First-principles data

formula & case & functional & remark & thermodynamic transition level ε(+1/-1) relative to the 4H-SiC valence band maximum [eV] \\
\hline
a Si vacancy near the interface of nitrided SiO2 on the polar faces of 4H-SiC & 6.4 Å into the 4H-SiC from interface 2, the C face, (000-1), of 4H-SiC against nitrided SiO2, at a site bonded to 4 C & DFT-r2SCAN & one site in one model; a metastable level in HSE06; the defect moves or rebonds away from this site; the same calculation in HSE06 missed its lab check & 1.41 \\